Simulation summary

| Compound | Symmetry | Case | Method | Remark | Result |
|---|---|---|---|---|---|
| TiPtSi | Pnma, orthorhombic | ε_biax = +2% in the (010) plane | r2SCAN+rVV10 | - | energy relative to the unstrained cell 11.59 meV/atom; mean in-plane stress, positive in tension 6.160 GPa |
| HfZrMo4 | F-43m, cubic | uniaxial strain ∥ [001]: -2% | CHGNet 0.3.0 (machine-learned potential) | - | energy relative to the unstrained cell 0.879 meV/atom; uniaxial stress, positive in tension -0.752 GPa |
| Li4PCl | R-3m, rhombohedral | ε_biax = -1% in the (0001) plane | DFT-PBEsol | - | energy relative to the unstrained cell 1.057 meV/atom; mean in-plane stress, positive in tension -0.814 GPa |
| SrRuO3 | I4/mcm | -0.75% biaxial strain in the (001) plane | PET-OMat-S (machine-learned potential) | - | energy relative to the unstrained cell 1.082 meV/atom; mean in-plane stress, positive in tension -1.851 GPa |
| In4N3Cl3 | Cm, monoclinic | +1% biaxial strain parallel to (001), zero out-of-plane strain | DFT-PBEsol | - | energy relative to the unstrained cell 1.243 meV/atom; mean in-plane stress, positive in tension 1.120 GPa |
| WMoS3Se | Cm | -1% biaxial strain in the (100) plane | PET-MAD-S 1.6+D3(BJ) (machine-learned potential) | - | energy relative to the unstrained cell 3.353 meV/atom; mean in-plane stress, positive in tension -2.840 GPa |
| wurtzite ZnO | - | -2.4% biaxial strain parallel to (0001), zero out-of-plane strain | DFT-PBEsol | doubtful | energy relative to the unstrained cell 14.40 meV/atom |
| Ba2TiSnO6 | Amm2, orthorhombic | uniaxial strain ∥ [001]: +2.4%, transverse dimensions constant | PET-MAD-S 1.6 (machine-learned potential) | - | energy relative to the unstrained cell 5.359 meV/atom; uniaxial stress, positive in tension 5.122 GPa |